r2SCAN gives the H-vacancy pair (H_i–Va_Cd) in CdTe (cadmium(II) telluride) (charge -1, C3v symmetry, local vibrational mode: the highest of 2, mainly a stretch of Te-H) an isotope shift of the harmonic wavenumber (D in place of the defect's H) of -596.9 cm-1 and a harmonic H/D wavenumber ratio (D in place of the defect's H) of 1.408. r2SCAN gives the vacancy-Si pair (Va_In–Si_In) in CuAu-I ordered In0.5Ga0.5As in P-4m2 (In and Ga in alternate (001) planes (the real alloy is mostly random), charge -1, Cs symmetry, local vibrational mode: the 3rd highest of 3) (remark: a nearby empty level may soften the modes too much) an isotope shift of the harmonic wavenumber (³⁰Si in place of ²⁸Si at the defect's Si) of -9.2 cm-1. r2SCAN gives the H-Si pair (H_i–Si_Y) in cubic yttrium sesquioxide in Ia-3 (charge 0, C3 symmetry, local vibrational mode: the 3rd highest of 4, 2-fold degenerate) (remark: its lab check passed, but had no case like this; the structure may be metastable in r2SCAN) an isotope shift of the harmonic wavenumber (³⁰Si in place of ²⁸Si at the defect's Si) of -11.6 cm-1. r2SCAN gives the vacancy-Si pair (Va_La–Si_La) in hexagonal lanthanum sesquioxide (charge -2, C1 but nearly Cs symmetry, local vibrational mode: the 2nd highest of 5, mainly a stretch of O-Si) (remark: its lab check passed, but had no case like this) an isotope shift of the harmonic wavenumber (³⁰Si in place of ²⁸Si at the defect's Si) of -7.4 cm-1 and an isotope shift of the harmonic wavenumber (¹⁸O in place of ¹⁶O at an O 1.65 Å from the defect's Si) of -27.7 cm-1.